Simulation summary

CdI2-type titanium ditelluride, on the lattice of ZrTe2; LDA; electronic density of states near the Fermi level (within about 0.2 eV) 0.492 states/eV per atom; ⟨vF⟩ 3.748 10⁵ m/s
PdCoNi6 [#123]; PBE; electronic density of states near the Fermi level (within about 0.2 eV) 1.368 states/eV per atom; degree of spin polarisation around EF -74.81 %; largest atomic spin magnetic moment 1.775 μB
K2OsCl5Br [I4mm]; r²SCAN; electronic density of states near the Fermi level (within about 0.2 eV) 0.479 states/eV per atom; degree of spin polarisation around EF -100 %; largest atomic spin magnetic moment 1.547 μB
Mg2CuCd [#225], on the lattice of Mg2AuCd; PBEsol; electronic density of states near the Fermi level (within about 0.2 eV) 0.297 states/eV per atom; ⟨vF⟩ 11.99 10⁵ m/s; GH 19.72 GPa; VRH-averaged elastic modulus E 52.37 GPa; c11 58.09 GPa; c12 46.99 GPa
Co6GeSi2 [#189]; PBE; electronic density of states near the Fermi level (within about 0.2 eV) 0.872 states/eV per atom; degree of spin polarisation around EF -52.76 %; largest atomic spin magnetic moment 1.175 μB
Sr2ZrRuO6 [#123]; PBEsol (remark: not the ground state; doubtful: a missing or small moment may come from starting with too little spin, or none); electronic density of states near the Fermi level (within about 0.2 eV) 0.400 states/eV per atom; degree of spin polarisation around EF 11.09 %; largest atomic spin magnetic moment 0.577 μB
gamma′-tetranickel nitride, +1% biaxial strain in the (110) plane, other dimensions held; r²SCAN; electronic density of states near the Fermi level (within about 0.2 eV) 1.386 states/eV per atom; degree of spin polarisation around EF -71.69 %; largest atomic spin magnetic moment 0.818 μB
Cu2CoAl [#156], on the lattice of Ir2CoAl; LDA (VWN); electronic density of states near the Fermi level (within about 0.2 eV) 0.802 states/eV per atom; ⟨vF⟩ 3.071 10⁵ m/s; degree of spin polarisation around EF -44.77 %
Ru6Ge2Si [#174], +1% biaxial strain in the (0001) plane, other dimensions held; r²SCAN; electronic density of states near the Fermi level (within about 0.2 eV) 0.726 states/eV per atom
YCdSn2 [Amm2]; LAK; electronic density of states near the Fermi level (within about 0.2 eV) 0.535 states/eV per atom; ⟨vF⟩ 5.362 10⁵ m/s
Ge4C [#74], on the lattice of Si4C; GFN1-xTB (tight binding); electronic density of states near the Fermi level (within about 0.2 eV) 0.281 states/eV per atom
Cu3Au-type VPt3, -1% biaxial strain in the (111) plane; r²SCAN; electronic density of states near the Fermi level (within about 0.2 eV) 0.920 states/eV per atom; degree of spin polarisation around EF 59.46 %; largest atomic spin magnetic moment 1.699 μB; vs lab value: unstrained VPt3 (phase not stated): ordered moment 1 μB (for V, 1.7 K, atomically ordered)
Ni4GeSi3 [R3], -1.5% biaxial strain in the (10-10) plane; LDA; electronic density of states near the Fermi level (within about 0.2 eV) 0.352 states/eV per atom
CrTiNbN3 [#156], -3% biaxial strain in the (0001) plane; WC; electronic density of states near the Fermi level (within about 0.2 eV) 0.451 states/eV per atom; degree of spin polarisation around EF 6.34 %; largest atomic spin magnetic moment 2.061 μB
PtNiGe2 [#11], +1.5% biaxial strain in the (001) plane, other dimensions held; PBEsol; electronic density of states near the Fermi level (within about 0.2 eV) 0.353 states/eV per atom; energy relative to the unstrained structure 7.002 meV/atom; direction-averaged in-plane stress σip (positive for tension) 5.167 GPa
Cu3Mg2CdSb4 [#111], at 6 GPa; PBE; electronic density of states near the Fermi level (within about 0.2 eV) 0.341 states/eV per atom
LiAc4HgGe2 [R-3m], +3% uniaxial strain along [0001]; r²SCAN; electronic density of states near the Fermi level (within about 0.2 eV) 0.867 states/eV per atom
Mo3Nb2VS12, sheet, +3% biaxial strain in its plane; GFN1-xTB (tight binding); electronic density of states near the Fermi level (within about 0.2 eV) 0.926 states/eV per atom; energy relative to the unstrained structure 14.64 meV/atom; mean in-plane 2D stress (positive = tensile) 2.325 N/m
vanadium (V) [#229], +1.5% biaxial strain in the (110) plane, other dimensions held; r²SCAN; electronic density of states near the Fermi level (within about 0.2 eV) 1.717 states/eV per atom; ⟨vF⟩ 3.990 10⁵ m/s; energy relative to the unstrained structure 7.243 meV/atom; direction-averaged in-plane stress σip (positive for tension) 5.763 GPa
titanium arsenide (TiAs) [#225]; optB88-vdW; electronic density of states near the Fermi level (within about 0.2 eV) 0.836 states/eV per atom; ⟨vF⟩ 4.126 10⁵ m/s
Sn2SbI [#187]; LDA; electronic density of states near the Fermi level (within about 0.2 eV) 0.171 states/eV per atom; ⟨vF⟩ 6.333 10⁵ m/s; Hill-averaged Poisson ratio 0.302; longitudinal sound speed in the polycrystalline material 3.170 km s⁻¹; isotropic aggregate VS 1.687 km s⁻¹; Debye temperature from elastic constants 176.2 K
MgZnP2C2 [Pmm2]; LDA (remark: doubtful); electronic density of states near the Fermi level (within about 0.2 eV) 0.242 states/eV per atom
Pt2Ni2SiGe3 [#6], -1.5% biaxial strain in the (001) plane; PBE; electronic density of states near the Fermi level (within about 0.2 eV) 0.376 states/eV per atom; energy relative to the unstrained structure 4.661 meV/atom; direction-averaged in-plane stress σip (positive for tension) -3.322 GPa
Au3Ag2In2Sb3 [C2/m], on the lattice of Au3Ag2In2Bi3; PBEsol; electronic density of states near the Fermi level (within about 0.2 eV) 0.440 states/eV per atom
BaSb2 [#12]; PBEsol; electronic density of states near the Fermi level (within about 0.2 eV) 0.430 states/eV per atom; ⟨vF⟩ 4.860 10⁵ m/s; relative energy E_rel (reference: P21/m structure) 83.28 meV/atom
rock-salt ScN [Fm-3m], on the lattice of HfN; TPSS; electronic density of states near the Fermi level (within about 0.2 eV) 0.019 states/eV per atom
V6GaSn [#200], spins ferromagnetic; PBE; electronic density of states near the Fermi level (within about 0.2 eV) 1.470 states/eV per atom; degree of spin polarisation around EF -27.77 %; largest atomic spin magnetic moment 0.295 μB
TaWTe4, isolated sheet; WC; electronic density of states near the Fermi level (within about 0.2 eV) 0.689 states/eV per atom
ZrAg [P4/mmm]; PBEsol; electronic density of states near the Fermi level (within about 0.2 eV) 0.942 states/eV per atom; ⟨vF⟩ 5.314 10⁵ m/s; GH 36.60 GPa; VRH-averaged elastic modulus E 99.30 GPa; relative energy E_rel (reference: P4/nmm structure) 82.18 meV/atom; Hill-averaged Poisson ratio 0.357
Pt3Zn3Sn2 [#25], -0.8% uniaxial strain along [100]; PBEsol; electronic density of states near the Fermi level (within about 0.2 eV) 0.346 states/eV per atom; energy relative to the unstrained structure 0.150 meV/atom; longitudinal stress in uniaxial tension (+) or compression (−) -0.458 GPa
YbSi [#63], +1.6% uniaxial strain along [100], other dimensions held; r²SCAN; electronic density of states near the Fermi level (within about 0.2 eV) 0.312 states/eV per atom; energy relative to the unstrained structure 1.886 meV/atom; longitudinal stress in uniaxial tension (+) or compression (−) 1.685 GPa
InNaO [#123], -0.75% biaxial strain in the (001) plane; revTPSS; electronic density of states near the Fermi level (within about 0.2 eV) 0.221 states/eV per atom; ⟨vF⟩ 5.495 10⁵ m/s